Calculated properties

- ZB gallium arsenide, Mn incorporated on the Ga sublattice (Mn_Ga), charge 0, spin 2, about C3v symmetry, nucleus: As with 3 Ga at 2.43 to 2.44 Å and 1 Mn at 2.50 Å, 2.5 Å from the atom with the most spin, mean of 3 alike: r2SCAN on HSE06 geometries (remark: the isotropic part lacks core polarization; in a test radical the isotropic part was over 25% off the all-electron value) Fermi contact hyperfine constant of ⁷⁵As 9.76 MHz, axial hyperfine interaction parameter b for ⁷⁵As (where A∥ = a + 2b) -2.89 MHz